First-principles data

| crystal | system | method | remark | result |
|---|---|---|---|---|
| near-interfacial O_i defect in an a-HfO2/a-InGaZnO4 stack | 4.5 Å into the amorphous InGaZnO4 from interface 2, bonded to 2 O at charge +2, bonded to 1 In + 2 Zn at charge -2 | DFT-HSE06 | one site in one model; its depth differs with its charge | net spin moment (charge state -1) 1 μB; length of the O atom's shortest bond, to Zn (charge state -1) 1.915 Å; intrinsic atomic orbital (IAO) charge of the O atom (charge state -1) -0.98 e; largest Hirshfeld spin of one atom, on O (charge state -1) 0.61 μB |
| silicon vacancy with 4 added hydrogen atoms near the interface of HfO2 on silicon(001) | 3.1 Å into the Si from interface 1, the upper (001) face of Si against HfO2 | DFT-HSE06 | one site in one model; its depth differs with its charge | net spin moment (charge state +1) 1 μB; largest Hirshfeld spin of one atom, on Si (charge state +1) 0.49 μB |
| an O vacancy with added 2 H near the interface of amorphous SiO2 on amorphous InGaZnO4 | 2.2 Å into the amorphous InGaZnO4 from interface 2 | DFT-HSE06 | one site in one model; the passivant doesn't stay bonded at the defect | net spin moment (charge state +2) 0.00 μB |
| C dangling bond (backed by three C, a C on a Si site of the top layer) with As in place of the C near the interface of SiO2 on the polar faces of 4H-SiC (model 4) | 1.1 Å into the 4H-SiC from interface 1, the Si face, (0001), of 4H-SiC against SiO2 | DFT-HSE06 | one site in one model | net spin moment (charge state +2) 0.00 μB; length of the As atom's shortest bond, to C (charge state +2) 1.848 Å; intrinsic atomic orbital (IAO) charge of the As atom (charge state +2) 1.29 e |
| a Ga vacancy near the interface of HfO2 on GaN(0001) | 3.5 Å into the GaN from interface 1, the Ga face, (0001), of GaN against HfO2, at a site bonded to 4 N | DFT-HSE06 | one site in one model; the defect moves or rebonds away from this site | net spin moment (charge state +2) 1 μB; shortest distance across the vacancy, N-N (charge state +2) 1.44 Å; largest Hirshfeld spin of one atom, on N (charge state +2) 0.59 μB |
| O vacancy with added N near the interface of monoclinic HfO2(001) on amorphous SiO2 | 0.6 Å into the amorphous SiO2 from interface 1 | DFT-HSE06 | one site in one model | net spin moment (charge state +3) 0.00 μB; length of the N atom's shortest bond, to O (charge state +3) 1.398 Å; intrinsic atomic orbital (IAO) charge of the N atom (charge state +3) -0.16 e |
| Ga vacancy near the interface of SiO2 on the polar faces of Al0.25Ga0.75N | 3.9 Å into the Al0.25Ga0.75N from interface 2, the N face, (000-1), of Al0.25Ga0.75N against SiO2, at a site bonded to 4 N | DFT-HSE06 | one site in one model; the defect moves or rebonds away from this site | net spin moment (charge state +3) 0.00 μB; shortest distance across the vacancy, N-N (charge state +3) 1.26 Å |
| interfacial N dangling bond backed by three Ga, with F added, in SiO2 on the polar faces of GaN | 1.1 Å into the GaN from interface 2, the N face, (000-1), of GaN against SiO2 | DFT-HSE06 | one site in one model; the passivant doesn't stay bonded at the defect; the defect moves or rebonds away from this site | net spin moment (charge state -1) 1 μB; length of the F atom's shortest bond, to Si (charge state -1) 1.780 Å; intrinsic atomic orbital (IAO) charge of the F atom (charge state -1) -0.53 e; largest Hirshfeld spin of one atom, on N (charge state -1) 0.76 μB |
| V_S carrying 2 extra F atoms near the amorphous Al2O3/single-layer MoS2 interface | 1.5 Å into the monolayer MoS2 from interface 1 | HSE06+D3(BJ) | one site in one model; its depth differs with its charge | net spin moment (charge state -2) 0.00 μB |
| O vacancy with 2 N in place of 2 O beside it near the interface of orthorhombic Hf0.5Zr0.5O2(100) on amorphous SiO2 | 0.7 Å into the orthorhombic Hf0.5Zr0.5O2 from interface 1 | DFT-HSE06 | one site in one model; involves a charge at which two N have bonded as N2 or its anion; its depth differs with its charge | net spin moment (charge state +6) 0.00 μB |
| near-interface Si dangling bond (three N neighbours) with an extra Br, Si3N4 on polar-face GaN | 1.0 Å into the amorphous Si3N4 from interface 2, the N face, (000-1), of GaN against Si3N4 | DFT-HSE06 | one site in one model; the defect moves or rebonds away from this site | net spin moment (charge state +1) 1 μB; length of the Br atom's shortest bond, to Si (charge state +1) 2.250 Å; intrinsic atomic orbital (IAO) charge of the Br atom (charge state +1) -0.09 e; largest Hirshfeld spin of one atom, on N (charge state +1) 0.66 μB |
| Al replacing Ga near the interface of an amorphous Al2O3 layer on amorphous InGaZnO4 | 2.2 Å into the amorphous InGaZnO4 from interface 1, at a site bonded to 5 O | DFT-HSE06 | one site in one model | net spin moment (charge state +1) 1 μB; length of the Al atom's shortest bond, to O (charge state +1) 1.769 Å; intrinsic atomic orbital (IAO) charge of the Al atom (charge state +1) 1.18 e; largest Hirshfeld spin of one atom, on O (charge state +1) 0.50 μB |
| an In vacancy near the interface of Al2O3 on cation-terminated In0.5Ga0.5As(001) | 0.3 Å into the In0.5Ga0.5As from interface 2, the lower cation-terminated (001) face of In0.5Ga0.5As against Al2O3, at a site bonded to 2 As + 3 O | DFT-HSE06 | one site in one model; the defect moves or rebonds away from this site | net spin moment (charge state +1) 0.00 μB; shortest distance across the vacancy, O-As (charge state +1) 1.82 Å |
| single W-for-Mo substitution in a freestanding 2H-MoS2 monolayer strained in plane to ε_xx = ε_yy = +2% | - | DFT-HSE06 | such sites, shapes and spins missed their lab check | net spin moment (charge 0) 0.0 μB; distance from the W atom to its nearest neighbour, S (charge 0) 2.40 Å; Bader charge of the W atom (charge 0) 1.54 e |
| interstitial H atom close to the interface between SiO2 and Si(001) (model no. 2) | 1.2 Å into the Si from interface 1, bonded to 2 Si at charge +1, bonded to 1 O at charge -1 | DFT-HSE06 | one site in one model | net spin moment (charge state +1) 0.00 μB; length of the H atom's shortest bond, to Si (charge state +1) 1.638 Å; intrinsic atomic orbital (IAO) charge of the H atom (charge state +1) -0.12 e |
| N on Si's site near the interface of pseudomorphic Si0.75Ge0.25 on Si(001) | 0.3 Å into the Si0.75Ge0.25 from interface 1, at a site bonded to 1 Ge + 3 Si | DFT-HSE06 | one site in one model | net spin moment (charge state +1) 0.00 μB; length of the N atom's shortest bond, to Si (charge state +1) 1.866 Å; intrinsic atomic orbital (IAO) charge of the N atom (charge state +1) -0.92 e |